formula; case; method; remark; result
amorphous Ga-Zn oxide (Ga:Zn = 1:1); "Zn atom (bonded to 5 O; 3.96 Å from the defect) at an O vacancy (charge 0; the missing O was bonded to 1 Ga and 3 Zn; nearest metals Zn at 1.5 Å, Zn at 1.6 Å, Zn at 1.9 Å, Ga at 1.9 Å and Zn at 3.7 Å)"; HSE06 on r2SCAN geometries; "such values missed their lab check; a learned potential made the glass"; C_Q(⁶⁷Zn) -23.2 MHz
amorphous Ga-Zn oxide (Ga:Zn = 1:5); "Zn atom (bonded to 4 O; 2.43 Å from the defect) at an O vacancy with one H 2.6 Å away (charge -1; as H on metal; the missing O was bonded to 1 Ga and 2 Zn; the metals nearest to the vacant site are Zn at 1.4 Å, Zn at 1.5 Å, Zn at 1.8 Å, Ga at 2.5 Å and Zn at 2.9 Å)"; DFT-r2SCAN; "such values missed their lab check; a learned potential made the glass; it may ionize in a larger cell; metals trap two of the electrons, and in HSE06 such forms are almost never as stable as charge +1; the sign means little, as η is near 1"; "C_Q(⁶⁷Zn) -17.5 MHz; asymmetry parameter η of the electric field gradient tensor 0.93"